Crystal; Space group; Case; Method; Remark; Surface formation energy [J/m^2]
Ta2MnFe3; P63/mmc; (10-10) surface; r2SCAN; -; 2.95
Hg3CdS4; I-42m; (102) surface; r2SCAN+rVV10; -; 0.42
hexagonal ZrCo₆Ge₆; P6/mmm; (10-10) face, treated as non-magnetic; r2SCAN; -; 1.81
chalcopyrite CdSiAs₂; I-42d; (110) face; r2SCAN+rVV10; -; 0.76
cubic Mg₄Rh₇P₆; Im-3m; (211) face; r2SCAN; -; 1.39
KCa5Mg5AlSi12O36; C2; (11-1) surface; r2SCAN; may be polar; 1.29
hexagonal CaRh₃B₂; P6/mmm; (20-21) face; r2SCAN; -; 1.85
double perovskite Na₂LiAlH₆; -; (110) face; r2SCAN; -; 0.55
monoclinic Ga₂AlAsS₃; Cm; (310) face; r2SCAN+rVV10; -; 0.73
Sr2Cu2CoO2S2; I4/mmm; (105) surface; r2SCAN; -; 0.72
orthorhombic Hf₂Zr₃In₃; Immm; (001) face; r2SCAN; -; 1.26
ilmenite-type LiAsO₃; -; (0001) face; r2SCAN; -; 0.29
monoclinic PtIn; C2/m; (101) face; r2SCAN; -; 1.16
cubic Fe₁₃Pt₃; Pm-3m; (210) face; r2SCAN; -; 2.43
trigonal Mg₃Sb₂; P-3m1; (10-12) face; r2SCAN; -; 0.44
monoclinic CF₄; C2/c; (11-1) face; r2SCAN+rVV10; -; 0.10